Ca2YS3 [P-3m1], +3% uniaxial strain along [0001], other dimensions held by DFT (PBEsol) -> calculated band gap 0.00 eV
ordered InP<sub>0.8</sub>Sb<sub>0.2</sub> [I-4] by PBEsol+D3(BJ) -> m<sub>e</sub>* 0.04 m_e
BeAg2SiS4 [I-42m] by HSE06 hybrid DFT -> calculated band gap 2.75 eV
Hf<sub>2</sub>SnSe<sub>6</sub> [P-3m1], +1% (0001) biaxial strain by rVV10 (remark: without LO-TO splitting) -> highest Γ-point phonon frequency 240 1/cm